{"formula": "a free-standing (100) film of 6 cation layers cut from antipolar orthorhombic (Pbca) HfO2", "case": "indexed on a 10.0 × 5.2 × 5.0 Å cell, with 1 HCl taken up on each face per 26 Å² cell", "xc": "one-shot HSE06 on r2SCAN+rVV10 orbitals and geometries", "remark": "not checked against measurements; sensitive to the arrangement of H", "IE shift vs. bare film (from bulk Ev, avg. of both faces) [eV]": 0.67}
{"formula": "free-standing (110) slab of tetragonal (P42/nmc) ZrO2 with 2 cation layers", "case": "2 adsorbed H2O per face per 26 Å² surface unit cell, indices based on a 3.6 × 3.6 × 5.2 Å unit cell", "xc": "one-shot HSE06 on r2SCAN+rVV10 orbitals and geometries", "remark": "not checked against measurements; the bare film was held to its symmetry; sensitive to the arrangement of H", "IE shift vs. bare film (from bulk Ev, avg. of both faces) [eV]": -1.45}
{"formula": "free-standing (-111) slab of monoclinic (P21/c) Hf0.5Zr0.5O2 with 5 cation layers", "case": "alternating Hf/Zr layers, coverage of 1 HCl per 44 Å² surface cell on each side", "xc": "one-shot HSE06 on r2SCAN+rVV10 orbitals and geometries", "remark": "not checked against measurements; sensitive to the arrangement of H", "IE shift vs. bare film (from bulk Ev, avg. of both faces) [eV]": 0.16}